Computed values

* Σ5(210) Cu tilt boundary decorated with S at the open substitutional site: DFT (r2SCAN) mean segregation energy ΔE<sub>seg</sub> per point defect -1.26 eV, grain boundary energy -0.41 J/m2, grain-boundary free volume 1.35 Å, RA product 0.849 fΩ m²
* a (21-30) grain boundary in Ru with O in hole 1 and C in hole 2: r2SCAN (our DFT code, on a learned potential's structure, mesh ang: 32) mean segregation energy ΔE<sub>seg</sub> per point defect -1.55 eV, grain boundary energy 0.33 J/m2
* Σ11(332) boundary of rhodium with C solute in interstice 1: r2SCAN (our DFT code, on a learned potential's structure, mesh ang: 32) mean segregation energy ΔE<sub>seg</sub> per point defect -0.14 eV
* Σ5 twist (100) grain boundary in Cu with S in hole 3 and C for its roomy atom and its tight atom taken out: DFT (r2SCAN) mean segregation energy ΔE<sub>seg</sub> per point defect -0.38 eV, grain-boundary free volume 1.12 Å
* Co Σ5(310) GB + P_i (site 2) + C_Co (loose site): DFT (r2SCAN) mean segregation energy ΔE<sub>seg</sub> per point defect -0.34 eV, grain boundary energy 0.81 J/m2, grain-boundary free volume 0.943 Å, RA product 1.060 fΩ m²
* P-doped Rh Σ11(113) grain boundary (substitution at the loose site): PET-MAD (a learned potential) mean segregation energy ΔE<sub>seg</sub> per point defect -1.11 eV, grain-boundary free volume 1.00 Å
* Σ = 9 (114) grain boundary in W with solute B in interstitial void 1: r2SCAN (VASP, on a learned potential's structure, cutoff ev: 450, mesh ang: 32, semicore: True) mean segregation energy ΔE<sub>seg</sub> per point defect -4.05 eV, grain boundary energy -0.41 J/m2
* Σ5(310) molybdenum grain boundary with oxygen segregated to interstitial site 1 in a 2-fold supercell: r2SCAN (VASP, on a learned potential's structure, cutoff ev: 450, mesh ang: 32, semicore: True) mean segregation energy ΔE<sub>seg</sub> per point defect -2.12 eV, grain boundary energy 0.78 J/m2
* C-doped Mo Σ13(320) grain boundary (configuration 2, dopants at both interstitial sites 1 and 2): r2SCAN (our DFT code, on a learned potential's structure, coarse mesh) mean segregation energy ΔE<sub>seg</sub> per point defect -2.35 eV
* O-doped Ru (10-15) GB (model 2, interstitial site 2): LDA (VASP, on a learned potential's structure) mean segregation energy ΔE<sub>seg</sub> per point defect -2.25 eV
* Σ19 grain boundary on the (331) plane of rhodium with oxygen in interstitial hole 1: r2SCAN (VASP, on a learned potential's structure, grain ang: 15, mesh ang: 32, relaxed ang: 10) mean segregation energy ΔE<sub>seg</sub> per point defect -1.56 eV
* a Σ11(332) grain boundary in W with B in hole 2 and O in hole 3 and Si for its roomy atom: DFT (r2SCAN) mean segregation energy ΔE<sub>seg</sub> per point defect -2.07 eV, grain boundary energy -1.65 J/m2, grain-boundary free volume 1.21 Å, RA product 1.473 fΩ m²